With LAK, we obtain for bismuth ferrite (BiFeO3) (Pm) (remark: not the ground state) a net magnetic moment of 1.00 μB/atom. In experiments on BiFeO3 (perovskite), the saturation moment per atom is 0.01 μB (in a saturating field, 5 K, weak ferromagnetism of canted antiferromagnet, epitaxial film, SQUID magnetometry).
Calculations on Ca3Tl3SeS2Cl3 (Cm) (+1% strain applied along the [100] axis) with r2SCAN+rVV10 yield a volume of 28.2 Å³/atom.
Calculations on CaCoSn (P4/nmm) with PBEsol yield a lowest optical phonon at the zone centre (negative if imaginary) of 70.78 cm⁻¹.
With PET-OMat-S (machine-learned potential), we obtain for W2IrPt (Pmmm) a bulk modulus of 299 GPa.
Calculations on BaOCl (C2/m) with r2SCAN+D3(BJ) yield a formation energy of -2.52 eV/atom.
Calculations on HgBeZn2S2Se2 (P2) (+4.5% shear strain between [001] and [010]) with PBEsol yield an energy relative to the unstrained cell of 5.130 meV/atom and a shear stress of 1.768 GPa.
With r²SCAN, we obtain for MgMoPd6 (P4/mmm) a density of states within about 0.2 eV of the Fermi level of 0.451 states/eV per atom.
Calculations on Sb2SO6 (C2/c) (ε_biax = -2.25% in the (010) plane) with r²SCAN yield a volume of 14.0 Å³/atom.
Calculations on InGaSSe (Cm) (ε_biax = -1.5% in the (001) plane) with r2SCAN+D3(BJ) yield an energy relative to the unstrained cell of 2.526 meV/atom and a mean in-plane stress, positive in tension of -1.169 GPa.
Calculations on Sc3Pd2Ni (P4/mmm) with MACE-MPA-0 (machine-learned potential) yield a lowest optical phonon at the zone centre (negative if imaginary) of 74.06 cm⁻¹.
With LDA, we obtain for VPt2Se4Te2 (C2/m) a net magnetic moment of 0.17 μB/atom.
Calculations on sodium hydrogen selenide (NaHSe) (R-3m) with HSE06 yield a lattice constant a of 4.677 Å, a lattice constant c of 18.67 Å, a density of 2.902 g/cm³ and a mean distance to the nearest neighbour of 1.946 Å.